First-principles data

formula; case; method; remark; E_seg at the most stable site vs. the same site type in bulk Al₃Sc (negative if bound) [eV]
H_i at the Σ5(310)[001] STGB in L1_2 Al₃Sc; 0.95 at/nm² of solute; DFT-PBEsol; not checked against measurements; -0.71